DFT results

- BaZnIn₃ intermetallic [No. 107]: HISS volume 27 Å³/atom
- InAl₄P₅ (indium aluminum phosphide) [No. 160], pressure: 1.5 GPa: r2SCAN+D3(BJ) volume 21 Å³/atom
- MgHfAg4 [Cmmm], at 6 GPa: optB88-vdW volume 17 Å³/atom
- VAu3 [I4/mmm]: PBEsol (remark: not the ground state) volume 16 Å³/atom
- BaSr₂Cu₃O₆ (barium strontium copper oxide) [No. 12]: r2SCAN+D3(BJ)-ATM volume 14 Å³/atom
- Sr₄S₃Se [No. 123], pressure: 0.5 GPa: PBE0-1/3 volume 28 Å³/atom
- Mg₂Sc₂MoWO₈ [No. 12]: SevenNet-0 (machine-learned potential) (remark: not the ground state; doubtful: it relaxed to a cell whose proportions differ from the given one's by over 8%) volume 12 Å³/atom
- Mn2Ge [P63/mmc], +1% biaxial strain in the (0001) plane: PBEsol volume 12 Å³/atom
- infinite-layer CaCuO₂, +2% equibiaxial strain in (100): PBEsol volume 12 Å³/atom
- Nb₄InC₂O [No. 187]: SevenNet-l3i5 (machine-learned potential) volume 14 Å³/atom
- Cd₂Hg₂ZnS₅ (cadmium mercury zinc sulfide) [No. 160], +1.5% equibiaxial strain in (0001): Stillinger-Weber (force field) volume 24 Å³/atom
- ScInZn₂Rh₂O₈ [No. 12]: AM05 volume 12 Å³/atom